When ThPt2Si2 (P4/nmm) is calculated with r2SCAN, the bulk modulus is 181 GPa.
When LaMoN2H (P4/mmm) is calculated with r2SCAN, the shear modulus is 107 GPa and the Young's modulus is 274 GPa.
We ran r2SCAN on Cs2RuRhH6 (P-3m1) and found that its density is 4.57 g/cm³, its cohesive energy is 2.90 eV/atom and its states at Fermi level is 0.09 per eV per atom.
When MnAl2Cl8 (C2/m) is calculated with r2SCAN+U (remark: the magnetic order is undecided), the largest atomic moment is 4.51 μB, the magnetisation is 0.19 T and the lead of parallel spins over the best other order is 0.0 meV per magnetic atom.